crystal, space group, system, theory, result
ZnTa2O6, P42/mnm, "(001) surface, 18.3 Å film", r2SCAN meta-GGA, ionization potential 7.52 eV
Bi2Si3O9, "P63/m, no. 176", "Ag substituting for Bi, 1 in every 4 substituted", GGA-PBEsol, total magnetization of the cell 2 Bohr magnetons; largest atomic spin magnetic moment 0.644 Bohr magnetons
Y5Pd4Ga, P4/mmm, "neutral Ga vacancy, 40-atom cell", r2SCAN meta-GGA, average outward relaxation of the first-neighbor shell around the defect -0.047 Å; largest atomic shift in the host crystal 0.202 Å
K2CdSbH, P21/m, -, HSE06 hybrid DFT, atomic volume 29.4 Å³ per atom